First-principles data

r2SCAN+rVV10+SOC gives RuMoW2 (space group Fm-3m) a cell volume per atom of 15 Å^3/atom. PBEsol gives MgCd2Hg2Se5 (space group I-4m2) (-3.6% uniaxial strain along [110]) a total energy per atom referenced to zero strain of 2.557 meV/atom and a σ (uniaxial, tension positive) of -0.757 GPa. r2SCAN predicts that Pd2V (space group Immm) (-2.4% [001] uniaxial strain) (remark: without LO-TO splitting) has a highest optical phonon frequency at Γ of 231 cm^-1. r2SCAN+D3(BJ) predicts that PtSSe (space group C2/m) has a theoretical minimum direct energy gap of 1.117 eV. r2SCAN predicts that Hf2MgC (space group R3m) has a formation energy of -0.6 eV atom⁻¹. r2SCAN gives C15 Cr2Nb a density of states within about 0.4 eV of the Fermi energy of 1.025 states/eV per atom. PBEsol predicts that Ni2LaBaP2 (space group P-3m1) (lattice fixed to that of BaLaNi2As2) (remark: without LO-TO splitting) has a highest optical phonon frequency at Γ of 249 cm^-1. LDA gives GaCo2Ti3 (space group P4/mmm) a theoretical energy gap of 0.0 eV.